Calculated properties

Compound & Symmetry & Theory & ρ × λ (worst axis) [×10⁻¹⁶ Ω m²] \\
\hline
Mg5Al2Sb6 & Pbam, orthorhombic & r²SCAN+rVV10 & 314 \\
Sc2PtGa3 & Pmm2, orthorhombic & r2SCAN & 34.3 \\